DFT results

We ran r2SCAN+rVV10 on the (101) surface of MgBeTe2 (space group I-42d) (ending in half a plane of Te over Mg, from the bulk band edges) and found that its electron affinity is 3.27 eV.